Simulation summary

Formula, Method, Remark, Result
Nb-doped MoTe₂ (10^18.5 cm⁻³) grown at 650 °C with an anion share of 0.3, VASP (PBEsol), -, base-10 logarithm of the hole concentration per cm³ 18.37; supersaturation Δμ -0.791 eV
"GaAs grown in a hydrogen ambient (10^−1 bar, 640 °C, anion share 0.4) with Zn at a doping level of 10^18.2 cm⁻³ and given a post-growth anneal at 475 °C", our DFT code (r²SCAN), -, base-10 logarithm of the hole concentration per cm³ 18.16; supersaturation Δμ -0.839 eV
"CuGaS2 with 47% CuGaSe2, doped with 10^20.7 cm⁻³ Zn and 10^20.7 cm⁻³ Ag, grown at 950 °C with anion share 1 and copper share 1", HSE (33% exact exchange) defect energies with mass action, -, base-10 logarithm of the hole concentration per cm³ 19.83; log₁₀(solubility/cm⁻³) 20.78; supersaturation Δμ -0.00682 eV
Be-doped BAs (10^19.2 cm⁻³) grown at 900 °C with an anion share of 0.5, VASP (PBEsol with hybrid band edges), -, base-10 logarithm of the hole concentration per cm³ 19.20; acceptor ionisation energy 0.0474 eV; supersaturation Δμ -0.0101 eV
"GaAs–50% GaSb solid solution with 10^19.3 cm⁻³ Zn doping, grown at 550 °C (anion share 0.3)", VASP (PBEsol with hybrid band edges), -, base-10 logarithm of the hole concentration per cm³ 19.30; acceptor ionisation energy 0.0165 eV; log10 of the number of compensating elementary charges per cm³ 14.24; log₁₀(solubility/cm⁻³) 19.58; supersaturation Δμ -0.100 eV
"ZnSe (Na doping 10^17.7/cm³, Be doping 10^16/cm³, growth temp. 1000°C, anion share 0.9)", our DFT code (r²SCAN), -, base-10 logarithm of the hole concentration per cm³ 17.93; acceptor ionisation energy 0.0820 eV; supersaturation Δμ -0.449 eV
"silicon containing 10^18.7 gallium atoms per cm³, grown in a 10^−1 bar hydrogen atmosphere at 520 °C and then heat-treated at 300 °C", VASP (PBEsol with hybrid band edges), -, base-10 logarithm of the hole concentration per cm³ 18.57; acceptor ionisation energy 0.0431 eV; log10 of the number of compensating elementary charges per cm³ 12.12; supersaturation Δμ 0.163 eV
"4H-SiC crystal grown in hydrogen (10^−1 bar, 1700 °C, anion share 1) with Al incorporated at 10^18.3 cm⁻³ and then heat-treated at 1200 °C", our DFT code (r²SCAN), "hydrogen from H2 or its compound with the anion, whichever gives it the lower chemical potential", base-10 logarithm of the hole concentration per cm³ 17.67; supersaturation Δμ -1.34 eV